Simulation summary

We ran DFT-PBEsol on MnSe (space group P63/mmc, #194) (at a pressure of 8 GPa) (remark: not the ground state) and found that its density of states within about 0.2 eV of the Fermi level is 0.842 states/eV per atom, its mean Fermi velocity is 2.950 10⁵ m/s, its spin polarisation near the Fermi level is -37.88 % and its largest spin moment on one atom is 2.858 μB. When Mg2Mn3AlSe8 (space group R-3m, #166) is calculated with MACE-MPA-0 (machine-learned potential), the lowest optical phonon at the zone centre (negative if imaginary) is 64.75 cm⁻¹. We ran PET-OMat-S (machine-learned potential) on Ba2AgSb (space group Fm-3m, #225) ([110]–[001] shear strain: +3.38%) and found that its lowest optical phonon at the zone centre (negative if imaginary) is 49.49 cm⁻¹. We ran HSE06@PBE on 4H-SiC (space group P63mc) (-1.6% biaxial strain in the (0001) plane) and found that its calculated smallest direct gap is 4.366 eV. In the lab, unstrained SiC (3C, F-43m) shows a smallest direct gap of 6.0 eV (298 K).